1. AlSiO3 (P-31m): harmonic phonons in HSE06 (as a correction to r2SCAN's) rms vibrational amplitude of oxygen along a single axis at 298 K with the HSE06 hybrid functional 0.064 angstrom, centroid of the O partial phonon DOS (HSE06) 545 1/cm
2. MgIn2O4 (magnesium indium oxide) (Imma): harmonic phonons in HSE06 (as a correction to r2SCAN's) rms vibrational amplitude of oxygen along a single axis at 298 K with the HSE06 hybrid functional 0.076 angstrom, centroid of the O partial phonon DOS (HSE06) 438 1/cm
3. MoO2 (molybdenum dioxide) (Pnma): harmonic phonons in HSE06 (as a correction to r2SCAN's) rms vibrational amplitude of oxygen along a single axis at 298 K with the HSE06 hybrid functional 0.063 angstrom, centroid of the O partial phonon DOS (HSE06) 510 1/cm
4. ZnV3O7 (Pnma): harmonic phonons in HSE06 (with PBEsol+U's Born charges) rms vibrational amplitude of oxygen along a single axis at 298 K with the HSE06 hybrid functional 0.095 angstrom, centroid of the O partial phonon DOS (HSE06) 459 1/cm
5. Mg2TeO5 (C2/c): harmonic phonons in HSE06 (as a correction to r2SCAN's) rms vibrational amplitude of oxygen along a single axis at 298 K with the HSE06 hybrid functional 0.075 angstrom, centroid of the O partial phonon DOS (HSE06) 484 1/cm
6. CaLu2O4 (Pnma): harmonic phonons in HSE06 (as a correction to r2SCAN's) rms vibrational amplitude of oxygen along a single axis at 298 K with the HSE06 hybrid functional 0.083 angstrom, centroid of the O partial phonon DOS (HSE06) 393 1/cm
7. pyrochlore lanthanum zirconate: harmonic phonons in HSE06 (as a correction to r2SCAN's) rms vibrational amplitude of oxygen along a single axis at 298 K with the HSE06 hybrid functional 0.082 angstrom, centroid of the O partial phonon DOS (HSE06) 393 1/cm
8. SrCrO4 (I41/a): harmonic phonons in HSE06 (as a correction to r2SCAN's) rms vibrational amplitude of oxygen along a single axis at 298 K with the HSE06 hybrid functional 0.117 angstrom, centroid of the O partial phonon DOS (HSE06) 441 1/cm